Calculated properties

transition-state theory on rev-vdW-DF2//r2SCAN+rVV10 run on amorphous HfO2 with 6.7 OH per nm², reaction O-H* + HfCpCl3 → O-Hf(C5H5)Cl2* + HCl (HfCpCl3 = trichloro(cyclopentadienyl)hafnium) at a full inhibitor layer of butanethiol (bound by BuSH + OH* → C4H9S* + H2O; 3.3 per nm²), less one molecule per cell,, 1.19 nm² cell, gas at 10 Pa (remark: not checked against measurements; one patch of a glass that a learned potential made; with estimated vibrations) finished: log10 of the net rate per site in s⁻¹, ignoring competing reactions (150 °C) = 3.6, log10 of the net rate per site in s⁻¹, ignoring competing reactions (250 °C) = 3.6, log10 of the net rate per site in s⁻¹, ignoring competing reactions (350 °C) = 2.9